DFT results

* Hg2Cd3S4Se in R3m: DFT (r2SCAN) (remark: without LO-TO splitting) highest Γ-point phonon frequency 290 cm⁻¹
* tetragonal MgScNO in P4/mmm: PBEsol on HSE06 bands with spin–orbit coupling isotropically averaged hole mobility (T = 300 K) 309.5 cm²/Vs, basal-plane hole mobility at 300 K 444.9 cm²/Vs
* Mg3Cd2ZnSe6 in P3m1: DFT (r2SCAN) calculated VBM–CBM gap 1.7 eV
* orthorhombic Cr<sub>2</sub>PdNi<sub>3</sub>P<sub>3</sub> in Amm2: DFT (r2SCAN) cell volume per atom 12 Å³/atom
* ZrVN2 in Pmma: r²SCAN+D3(BJ) near-Fermi-level density of states (DOS, window half-width ≈ 0.2 eV) 0.347 states/eV per atom, spin polarization ratio near the Fermi energy 9.76 %, max. atomic spin moment m<sub>s</sub> 1.049 μ_B
* hexagonal YTiNi<sub>4</sub>Ga<sub>2</sub> in P-6m2, using the YScNi<sub>4</sub>Ga<sub>2</sub> cell parameters: r²SCAN+rVV10 near-Fermi-level density of states (DOS, window half-width ≈ 0.2 eV) 0.707 states/eV per atom
* rhombohedral Y<sub>2</sub>Sc<sub>3</sub>In<sub>2</sub>N<sub>7</sub> in R3m, biaxial ε<sub>∥</sub> = -1.5%, (0001) plane: DFT (r2SCAN) cell volume per atom 12 Å³/atom
* tetragonal Nb<sub>3</sub>S<sub>2</sub> in I4/mmm: PBEsol+DMFT largest screened d-shell local moment in the paramagnetic phase 0.093 μ_B, largest instantaneous d-shell magnetic moment 1.693 μ_B, mass enhancement m*/m 1.097